Computed values

crystal & case & functional & remark & result \\
\hline
amorphous sp²-bonded BN & one Ne atom, at one cell's bottleneck, in a ring of 9 B and 9 N atoms, centred 2.17 Å from the nearest atom of the undisturbed glass, closest contact Ne to N 2.36 Å & r²SCAN+rVV10 & not checked against measurements; the glass is a bond-switching model; counted from a lower form of the glass & activation energy for diffusion, from the most stable site to the top of the easiest path through the glass 0.65 eV \\
H$_{12}$Si$_{108}$ model of a-Si:H with 10% H & one NH3 molecule & r²SCAN on r²SCAN+rVV10 geometries & not checked against measurements; a learned potential made the glass; for the intact gas, which may also react with the glass; in some cells the gas only turns or shifts at the saddle, or the barrier is only a lower bound for its path, or a lower path may be missing, or the top is approximate, as no saddle converged, or what the saddle joins is unconfirmed, or another electronic state may be lower, or counted from a lower form of the glass & median diffusion barrier over 5 cells (highest point on the lowest-barrier path through the glass, relative to the lowest-energy site) 3.90 eV \\
vitreous Ga$_{2}$O$_{3}$ & one H2 molecule, bottleneck of one cell, ring = 4 Ga + 4 O, d(bottleneck center–nearest atom) = 1.98 Å in the unperturbed host, guest–host d$_{min}$ = 1.89 Å for H···O & r²SCAN+rVV10 & not checked against measurements; a learned potential made the glass; for the intact gas, which may also react with the glass; a lower site may be missing & activation energy for diffusion, from the most stable site to the top of the easiest path through the glass 1.22 eV \\
vitreous Si$_{4}$O$_{5}$N$_{2}$ & one NO molecule, passing through a ring of 8 Si, 3 N and 5 O at one cell's bottleneck, centered 1.97 Å from the nearest atom of the glass before gas insertion, closest approach O to O 2.41 Å & PBE0-D3(BJ) on r²SCAN+rVV10 geometries & not checked against measurements; a learned potential made the glass; the search can miss sites where the gas takes an electron or reacts; a structure isn't fully relaxed & activation energy for diffusion, from the most stable site to the top of the easiest path through the glass 0.95 eV \\
amorphous SiBCN with 8% H (modelled as Si28B24N54C8H10) & one CH4 molecule, at one cell's bottleneck, in a ring of 8 Si, 3 B and 11 N atoms, centred 1.61 Å from the nearest atom of the undisturbed glass, closest contact H to H 1.89 Å & r²SCAN+rVV10 & not checked against measurements; the glass is a bond-switching model; for the intact gas, which may also react with the glass; counted from a lower form of the glass & activation energy for diffusion, from the most stable site to the top of the easiest path through the glass 2.30 eV \\
Si$_{32}$C$_{16}$O$_{48}$H$_{32}$ supercell representing OSG (SiCOH) with one CH$_{2}$ bridge per three oxygen bridges & one NO molecule, at the bottleneck of a single glass model, ring made of 8 Si, 2 C and 6 O, centered 1.35 Å from the nearest atom of the undeformed glass, closest gas–glass pair O–H at 2.33 Å & PBE0-D3(BJ) on r²SCAN+rVV10 geometries & not checked against measurements; the glass is a bond-switching model; the search can miss sites where the gas takes an electron or reacts; a lower site may be missing & activation energy for diffusion, from the most stable site to the top of the easiest path through the glass 0.74 eV \\
vitreous InGaZnO$_{4}$ & one H2 molecule & r²SCAN+rVV10 & not checked against measurements; a learned potential made the glass; for the intact gas, which may also react with the glass; in some cells the energy may include a settling of the glass, or a lower path may be missing, or the gas reacts beyond the saddle & median diffusion barrier over 5 cells (highest point on the lowest-barrier path through the glass, relative to the lowest-energy site) 1.58 eV; diffusion barrier height ΔE‡ + ΔZPE (highest point of the easiest path through the glass minus the lowest site, median of 5 cells) 1.63 eV \\